Computed values

Q: What does r2SCAN+rVV10 give for the reaction Na-O + H2 → Na-H + H-O of one molecule with one Na-O bond in Na2Si2O5 with an amorphous structure (site-averaged over 2 representative bonds) (remark: this method missed its lab check on reaction energies; a learned potential made the glass; the search is unsure in glasses with a metal; many such bonds gave no path; at some sites the attacked bond doesn't fully break; at some sites it includes a lasting rearrangement of the glass)?
A: The reaction energy (from the free gas and the empty glass, negative if favourable) is 1.54 eV.